Crystal	Symmetry	Theory	Remark	Enthalpy of formation [eV per atom]
Hf₃NSb	#221	TM	-	-0.8
BaLi4As2	R-3m	PBEsol	-	-0.8
AgAs₂In₃S₂	#115	r²SCAN	-	-0.5
SnU	#123	PBEsol	-	0.1
GeSe₂SiY₄	#65	SCAN	doubtful: it includes the strain energy of another functional's geometry	-1.5
Bi₃Mn₂O₉Ru	#12	r²SCAN	-	-1.4
AcBiK₂Se₄	#10	PBEsol	-	-1.3
Hf2Zr2NbN5	R-3m	TM	doubtful: it includes the strain energy of another functional's geometry	-1.7
Al₆NiRu₃	#38	PBEsol	-	-0.6
half-Heusler CoSbTi	-	LDA	-	-0.8
Co₄MoPt	#216	r²SCAN	doubtful	0.0
CsKNa2Mg4P4	I4mm	PET-OMAD-S (machine-learned potential)	-	-0.6
C₆H₆N₂O₂Se	#2	r2SCAN+rVV10	-	-0.2
VNiGe	Pnma	r²SCAN	-	-0.4
CoIrSi₄	#123	PET-OMat-S (machine-learned potential)	-	-0.5
CoIrSi	#129	HSE06	doubtful: it includes the strain energy of another functional's geometry	-0.3
CoNi₄Ru₃	#123	PBEsol	-	0.1
PbTh	#141	r²SCAN	-	-0.4
IrMnPtTi	#47	r²SCAN	doubtful	-0.8
Co₃Ti	#225	RPA@PBEsol	doubtful: it includes the strain energy of another functional's geometry	-0.1
PSc₅Se₄	#87	LDA	doubtful: it includes the strain energy of another functional's geometry	-1.8
Sn2H2Cl4	P21/c	LAK	doubtful: it includes the strain energy of another functional's geometry	-0.7
TbFe4Au	F-43m	PBEsol	-	-0.1
LaMg5	F-43m	r2SCAN+SOC	-	0.0
Ba3Ga4Pb2	C2/m	SevenNet-l3i5 (machine-learned potential)	-	-0.5
HfGeW2Si2	Amm2	PBEsol	-	0.0
NaAuSe	Cmme	PBEsol	-	-0.6
Cu₂Pd₃	#166	HSE06	doubtful: it includes the strain energy of another functional's geometry	-0.1
MgPd6Ga	P4/mmm	AM05	doubtful: it includes the strain energy of another functional's geometry	-0.5
Re₂S₄Se₂Ta	#156	PET-OMat-S (machine-learned potential)	doubtful: it includes the strain energy of another functional's geometry	-0.4
AuCuIn₃	#10	MACE-MPA-0 (machine-learned potential)	-	0.0
Al₃Co₈Mg₄Si	#221	OFR2	doubtful: it includes the strain energy of another functional's geometry	-0.2